- Nb2CrN3 (No. 187): DFT (PBE) (remark: doubtful: it includes the strain energy of another functional's geometry) ΔEf -0.8 eV/atom
- Na2MnC2O6 (P21/c): PBE+U ΔEf -2.0 eV/atom
- MoSTe (No. 216): DFT (PBE) ΔEf -0.5 eV/atom
- AuAg7InSn (No. 6): DFT-LDA (remark: doubtful: it includes the strain energy of another functional's geometry) ΔEf 0.1 eV/atom
- Cs6OCl4 (R-3c): DFT-LDA ΔEf -2.1 eV/atom
- PbCd6S7 (No. 160): PET-OMat-S (machine-learned potential) ΔEf -0.6 eV/atom
- TiSSe (No. 11): DFT-LDA (remark: doubtful: it includes the strain energy of another functional's geometry) ΔEf -1.3 eV/atom
- FeCo2Ni (No. 25): MACE-MPA-0 (machine-learned potential) ΔEf 0.0 eV/atom
- Fe2PbSb3O8 (No. 40): PBE+U ΔEf -1.7 eV/atom
- Ga4S3Te3 (No. 8): PBE+D3(BJ) ΔEf -0.4 eV/atom
- La2CoCuSb4 (No. 115): DFT (PBE) (remark: doubtful: it includes the strain energy of another functional's geometry) ΔEf -0.6 eV/atom
- YScAl2P4 (No. 166): DFT (PBEsol) ΔEf -0.9 eV/atom